Calculated properties

Compound	Symmetry	System	Functional	Result
zinc-blende BeSe	F-43m	Cr substituting for Be, 1 in 27	PBEsol+DMFT	largest long-lived d-shell local moment in the paramagnetic state 3.883 μ_B; largest instantaneous d-shell magnetic moment 3.955 μ_B
Mn2RuZnN	P4/mmm	-	PBEsol+DMFT	largest long-lived d-shell local moment in the paramagnetic state 2.324 μ_B; largest instantaneous d-shell magnetic moment 2.841 μ_B
trigonal Ba3FeTa2O9	No. 164	neutral Fe-on-Ta antisite defect (FeTa), 30-atom cell	PBEsol+DMFT	largest long-lived d-shell local moment in the paramagnetic state 4.734 μ_B; largest instantaneous d-shell magnetic moment 4.760 μ_B
hexagonal Mn3Fe3Ge2	No. 187	neutral B interstitial (B(i)), 24-atom cell	PBEsol+DMFT	largest long-lived d-shell local moment in the paramagnetic state 2.836 μ_B; largest instantaneous d-shell magnetic moment 3.198 μ_B
tetragonal YMnPt6	No. 123	-	PBEsol+DMFT	largest long-lived d-shell local moment in the paramagnetic state 4.019 μ_B; largest instantaneous d-shell magnetic moment 4.115 μ_B
cubic NbCo4Cu	No. 216	-	PBEsol+DMFT	largest long-lived d-shell local moment in the paramagnetic state 0.448 μ_B; largest instantaneous d-shell magnetic moment 1.759 μ_B
orthorhombic HfNb2TiO8	No. 44	-	PBEsol+DMFT	largest long-lived d-shell local moment in the paramagnetic state 0.751 μ_B; largest instantaneous d-shell magnetic moment 1.417 μ_B; quasiparticle mass renormalisation 1.782
LaVOSe2	C2/m	-	PBEsol+DMFT	largest long-lived d-shell local moment in the paramagnetic state 2.248 μ_B; largest instantaneous d-shell magnetic moment 2.576 μ_B